DFT results

With DFT (LDA), we obtain for Ca$_{3}$Se$_{2}$Te [P$\bar{3}$m1] an elastic Debye temperature of 311.8 K. With DFT-r2SCAN, we obtain for Ga$_{2}$Zn$_{2}$ScY [P$\bar{3}$m1] a density of 5.989 g/cm³, a mean distance to the nearest neighbour of 2.660 Å, a lattice constant a of 4.299 Å, a lattice constant c of 6.999 Å and a mean distance from the Zn site to its 3 nearest neighbours of 2.484 Å. With DFT-PBEsol, we obtain for Heusler HfPd2Sn [Fm-3m] (-1.6% biaxial strain in the (001) plane) (remark: without LO-TO splitting) a highest zone-center phonon frequency of 149 cm-1. Calculations on ordered ZnS$_{0.25}$Se$_{0.75}$ [P3m1] (at 1.5 GPa) with DFT-r2SCAN (remark: without LO-TO splitting) yield a highest zone-center phonon frequency of 324 cm-1. With DFT-r2SCAN, we obtain for Mg$_{2}$SiO$_{4}$ [P$\bar{3}$m1] (uniaxial strain ∥ [1$\bar{1}$00]: -1.2%) a calculated band gap of 5.7 eV. Measurements on unstrained Mg2SiO4 (forsterite, Pnma) find a band gap of 8.8 eV (298 K, approximate value). With SCAN, we obtain for Ta5ZrCN2 [P3m1] a calculated band gap of 0.0 eV. With DFT (LDA), we obtain for Nb$_{3}$BeTa$_{2}$ [R$\bar{3}$m] (remark: doubtful: it includes the strain energy of another functional's geometry) a formation energy of 0.2 eV/atom. Calculations on Al$_{3}$BN$_{2}$P$_{2}$ [P$\bar{4}$m2] (+2.4% biaxial strain in (001), no Poisson relaxation) with HISS yield a lowest optical phonon at the zone centre (negative if imaginary) of 196.4 cm⁻¹. With optB88-vdW, we obtain for AgK$_{3}$Cl$_{4}$ [Cmmm] a calculated band gap of 3.1 eV. Calculations on Ge$_{2}$Sn$_{4}$SiC [Amm2] with DFT-r2SCAN yield a volume of 25 Å³/atom. With DFT-PBEsol, we obtain for Bi2Sb4O8S [P-1] (remark: without LO-TO splitting) a highest zone-center phonon frequency of 668 cm-1. With vdW-DF-cx, we obtain for Sr2OIBr [No. 46] (-1.5% biaxial strain in the (100) plane) a volume of 29 Å³/atom.